DFT results

Calculations on a Si atom (bonded to 5 O at 1.66 to 1.81 Å; 1.8 Å from the defect's centre; 3.9 Å into the amorphous SiO2 from the interface) at an O dangling bond (backed by one Si) (charge -1; 3.1 Å into the amorphous SiO2 from the interface) in a stack of SiO2 on Si(001) (model 4) with HSE06 (remark: one small model of the interface) yield an intrinsic-atomic-orbital (IAO) charge of Si (ground state) of 1.80 e.